Computed values

Sn3GeO8 (Pmmm, no. 47), Sb_Sn center (site 2 of 3), 1 in every 6 substituted
functional: SCAN
calculated largest gap near E_F: 0.347 eV
calculated gap between the highest occupied and lowest unoccupied levels: 0.000 eV

Al2Cu (P-3m1), (11-20) surface, 4.3 Å film
functional: r2SCAN
mean nearest-neighbor separation: 2.522 Å
z_max − z_min of the slab's atomic positions: 2.802 Å
minimum atomic pair distance r_min: 2.489 Å

cubic zirconium oxysulfide, (001) surface, 11.4 Å thick
functional: PBEsol
surface energy γ: 1.54 J/m²

Y3Sc2InP6 (P3m1, no. 156)
functional: r2SCAN
electronic density of states near the Fermi level (within about 0.4 eV): 0.114 states/eV per atom

HfSeTe, Nb substituting for Hf in a sheet, 25% Nb
functional: SCAN
remark: doubtful
work function Φ: 4.92 eV

barium chloride, film, in (10-10) orientation,, approximately 14 Å thick
functional: HSE06@PBE
calculated lowest direct bandgap: 6.040 eV

zinc-blende aluminum phosphide
functional: LDA
a-axis length: 5.437 Å
mass density: 2.396 g/cm^3
mean nearest-neighbor separation: 2.354 Å
minimum atomic pair distance r_min: 2.354 Å
experiment: a = 5.463 Å (298 K), density = 2.4 g/cm³ (cubic, 300 K)

ZrNb3 (Cmmm), (010) surface, 9.6 Å film
functional: RPBE
work function Φ: 3.66 eV